r2SCAN+SOC run on Nb2W2Mo3 in C2/m (remark: doubtful: it includes the strain energy of another functional's geometry) finished: E_form = -0.1 eV atom⁻¹
HSE06+D3(BJ) run on Ta2MoWSe8 in Pm (remark: doubtful: it includes the strain energy of another functional's geometry) finished: E_form = -0.8 eV atom⁻¹
r²SCAN run on LaMnO6Sb in P312 finished: E_form = -2.4 eV atom⁻¹
r²SCAN run on barium rhodium bismuth oxide (BaRhBiO6) in P312 (remark: doubtful: it includes the strain energy of another functional's geometry) finished: E_form = -1.4 eV atom⁻¹
PBEsol run on rubidium gold bromide (Rb2AuBr4) in P4/mmm finished: E_form = -1.2 eV atom⁻¹
SevenNet-0 (machine-learned potential) run on hafnium tin selenide (Hf2SnSe6) in C2/m, two-dimensional structure, 1 monolayer (remark: doubtful: it includes the strain energy of another functional's geometry) finished: E_form = -1.0 eV atom⁻¹
r2SCAN+D3(BJ) run on ZrSe5 in Cmcm finished: E_form = -0.8 eV atom⁻¹
PBEsol run on InGaBSb3 in Imm2 finished: E_form = 0.2 eV atom⁻¹
PBEsol run on Ge5Si6Sn5 in Cm finished: E_form = 0.1 eV atom⁻¹
PBEsol run on RbLi2F3 in I4/mmm finished: E_form = -2.9 eV atom⁻¹
PET-OMat-S (machine-learned potential) run on Au-In-Sn compound Au2InSn in R3m finished: E_form = -0.2 eV atom⁻¹
r²SCAN run on La-Ir compound La8Ir3 in R-3 finished: E_form = -0.5 eV atom⁻¹
optPBE-vdW run on strontium aluminum antimonide (Sr6AlSb2) in P-62m (remark: doubtful: it includes the strain energy of another functional's geometry) finished: E_form = -0.7 eV atom⁻¹
HSE06 run on PdNb2TeSe5 in Cm (remark: doubtful: it includes the strain energy of another functional's geometry) finished: E_form = -0.8 eV atom⁻¹
r²SCAN run on Mg-Zr compound MgZr in P4/nmm finished: E_form = 0.0 eV atom⁻¹
r²SCAN run on CdHg2SeTe2 in Cmc21 finished: E_form = -0.4 eV atom⁻¹
PBEsol run on Ag7PdAl in Imm2 finished: E_form = -0.1 eV atom⁻¹
r²SCAN run on Be2GeSiP4 in I-4 finished: E_form = -0.4 eV atom⁻¹
r²SCAN run on thorium nitride fluoride in R-3m finished: E_form = -3.1 eV atom⁻¹
N12 run on francium copper silver antimonide (Fr3CuAg2Sb2) in C2/m finished: E_form = -0.2 eV atom⁻¹
PBEsol run on BaTaRhO6 in P312 finished: E_form = -2.1 eV atom⁻¹
PET-OMAD-S (machine-learned potential) run on Nb-W-Mo compound Nb5WMo4 in P4/mmm finished: E_form = -0.1 eV atom⁻¹
PET-MAD-S 1.6 (machine-learned potential) run on AuBaSbSe3 in P21/m finished: E_form = -0.9 eV atom⁻¹
PBEsol run on HfMoN2 in Pnma finished: E_form = -1.3 eV atom⁻¹
r²SCAN run on Ba2SrIn2P4 in C2/m finished: E_form = -1.0 eV atom⁻¹
PBEsol run on HfRhPdSn in F-43m finished: E_form = -0.7 eV atom⁻¹
r2SCAN-L run on Ti-Ir-Ag-Au compound Ti8Ir2AgAu in I4/mmm finished: E_form = -0.4 eV atom⁻¹
PET-OMat-S (machine-learned potential) run on Pt-In compound PtIn5 in I4/mcm finished: E_form = -0.2 eV atom⁻¹
r2SCAN+D4 run on cesium rubidium gold phosphide (CsRbAuP) in Ama2 finished: E_form = -0.5 eV atom⁻¹
PET-OMat-S (machine-learned potential) run on NiAg2Al4 in I4mm finished: E_form = -0.2 eV atom⁻¹
PET-OMAD-S (machine-learned potential) run on BeGeP4SnZn in I-4 finished: E_form = -0.2 eV atom⁻¹
MACE-MPA-0 (machine-learned potential) run on La-Ag-Au compound La6AgAu3 in Amm2 finished: E_form = -0.5 eV atom⁻¹